Calculated properties

DFT (PBEsol) gives YTaBi2O8 (Cmmm) a DOS near E_F (about ±0.4 eV) of 0.231 states/eV per atom.